{"compound": "Al7N3Sb4", "space_group": "R3", "method": "PET-OMat-S (machine-learned potential)", "E_form [eV atom⁻¹]": -0.35}
{"compound": "Ca3Fe2PbO9", "space_group": "P-3m1", "system": "lattice parameters set to Ba3Fe2PbO9 values", "method": "PBEsol", "magnetic moment per atom [μB/atom]": 0.40}
{"compound": "CuAl3P2Se2", "space_group": "P-4m2", "system": "+2% isotropic strain within the (001) plane", "method": "r2SCAN", "average volume per atom [Å³/atom]": 21.4}
{"compound": "In2MnHgF6", "space_group": "Fm-3m", "method": "PBEsol+U", "magnetic moment per atom [μB/atom]": 0.50}
{"compound": "LaZnGa3", "space_group": "I4mm", "method": "r2SCAN", "remark": "doubtful", "unscreened plasma frequency along c [eV]": 2.861}
{"compound": "Ti2GaC", "space_group": "R3m", "method": "HSE06", "density of states N(E) averaged over approximately E_F ± 0.2 eV [states/eV per atom]": 0.211, "mean Fermi velocity ⟨v_F⟩ [10⁵ m/s]": 6.147}
{"compound": "MgZnS2", "space_group": "I-42d", "method": "r2SCAN", "average volume per atom [Å³/atom]": 21.1}
{"compound": "Mg2AuAg", "space_group": "Fm-3m", "method": "HSE06", "theoretical band gap [eV]": 0.00}